DFT results

Within PBEsol, Li2MnBr2Cl2 (Pmm2) is found to have a Debye temperature (elastic) of 245.2 K.
Within HSE06, K5RbBr6 (Cm) is found to have a Debye temperature (elastic) of 156.9 K.
Within MACE-MPA-0 (machine-learned potential), Rb4RhO4 (C2/m) is found to have a Debye temperature (elastic) of 207.6 K.
Within PBEsol, Ti2VFe (P4/mmm) is found to have a Debye temperature (elastic) of 458.4 K.
NiAgCu2 (I4/mmm) was studied in PBEsol, where its Debye temperature (elastic) equals 335.8 K.
Within PBEsol, RbNaCuP (P21/m) is found to have a Debye temperature (elastic) of 206.2 K.
Within HSE06, Si2S3O (C2) is found to have a Debye temperature (elastic) of 404.1 K.
Within PBEsol, CdZn4S4Se (I-4m2) is found to have a Debye temperature (elastic) of 302.5 K.
BaNiZnGe2 (F222) was studied in PBEsol, where its Debye temperature (elastic) equals 240.8 K.
Zr2GaN (R3m) was studied in PBEsol, where its Debye temperature (elastic) equals 484.5 K.
Ba2Cu3O5 (Cmmm) was studied in SevenNet-0 (machine-learned potential), where its Debye temperature (elastic) equals 353.9 K.
Within PBEsol, ordered Mg0.8Zn0.2Se (R3m) is found to have a Debye temperature (elastic) of 243.2 K.
Within PBEsol, YCuP (P-6m2) is found to have a Debye temperature (elastic) of 477.5 K.
V3C2 (Cmcm) was studied in PBEsol, where its Debye temperature (elastic) equals 840.5 K.
Within PET-OMAD-S (machine-learned potential), Ga3AlP3As (Pm) is found to have a Debye temperature (elastic) of 383.8 K.
Within PBEsol, SrPtSn3 (Fmm2) is found to have a Debye temperature (elastic) of 169.4 K.
Within GFN1-xTB (tight binding), GaAl3P2As2 (Amm2) is found to have a Debye temperature (elastic) of 370.0 K.
Within PBEsol, Ca3Sc2HfAs6 (C2/m) is found to have a Debye temperature (elastic) of 298.7 K.
Nb2WSi6 (C222) was studied in r2SCAN, where its Debye temperature (elastic) equals 647.5 K.
Within HSE06, CaMgAgInSe4 (I-4) is found to have a Debye temperature (elastic) of 173.2 K.
Within HSE06, La2Ir2Al3 (C2/m) is found to have a Debye temperature (elastic) of 273.3 K.
Within r2SCAN, Co2CdSi (Cmmm) is found to have a Debye temperature (elastic) of 461.0 K.
Within r2SCAN, K2NiTe2 (C2/m) is found to have a Debye temperature (elastic) of 163.3 K.
MgCu2SiS2Te2 (Fmm2) was studied in r2SCAN, where its Debye temperature (elastic) equals 283.9 K.